Calculated properties

## CuRb₃Si₄ (space group Pmmn)
DFT-r2SCAN results
mean atoms-in-molecules (AIM) charge on Rb: 0.76 e
mean atoms-in-molecules (AIM) charge on Cu: -0.28 e
mean atoms-in-molecules (AIM) charge on Si: -0.50 e